Computed values

Compound  Space group  System  Theory  Remark  Result
TaCo  #11  -  AM05  -  DOS within ~0.2 eV of E<sub>F</sub> 0.530 states/eV per atom; ⟨v<sub>F</sub>⟩ 2.636 10⁵ m/s
Sr2Au2TiSe5  C2/m  -  r²SCAN  -  DOS within ~0.2 eV of E<sub>F</sub> 0.174 states/eV per atom
titanium monoxide  #189  (0001) in-plane biaxial strain of +1.5%  vdW-DF3-opt1  doubtful: the average over energy may be far from the value at the Fermi level itself, and can even change the other way  DOS within ~0.2 eV of E<sub>F</sub> 0.153 states/eV per atom
ordered Y<sub>2</sub>Se<sub>0.5</sub>Te<sub>2.5</sub>  #12  at the lattice parameters of Y<sub>4</sub>STe<sub>5</sub>  r²SCAN  -  DOS within ~0.2 eV of E<sub>F</sub> 0.103 states/eV per atom; G<sub>H</sub> 21.68 GPa; isotropic Young's modulus in the Voigt–Reuss–Hill (VRH) scheme 54.68 GPa; Poisson's ratio (Hill) 0.261; polycrystalline longitudinal elastic wave velocity v<sub>l</sub> 3.535 km s⁻¹; shear sound speed (polycrystalline) 2.010 km s⁻¹
FeNiF<sub>6</sub>  #148  -  AM05  -  DOS within ~0.2 eV of E<sub>F</sub> 0.333 states/eV per atom; spin polarization P close to the Fermi level 21.96 %; largest atomic spin magnetic moment 3.600 μ_B
Ti3SiB  Cmcm  at 6 GPa  HSEsol  -  DOS within ~0.2 eV of E<sub>F</sub> 0.448 states/eV per atom
W<sub>2</sub>Co<sub>3</sub>PtNi<sub>2</sub>  #25  -  r²SCAN+SOC  -  DOS within ~0.2 eV of E<sub>F</sub> 0.741 states/eV per atom
HgSbAs  #156  -  LDA  -  DOS within ~0.2 eV of E<sub>F</sub> 0.328 states/eV per atom; ⟨v<sub>F</sub>⟩ 9.173 10⁵ m/s; G<sub>H</sub> 26.56 GPa; isotropic Young's modulus in the Voigt–Reuss–Hill (VRH) scheme 71.42 GPa; elastic stiffness coefficient c<sub>11</sub> 114.8 GPa; elastic stiffness coefficient c<sub>12</sub> 43.86 GPa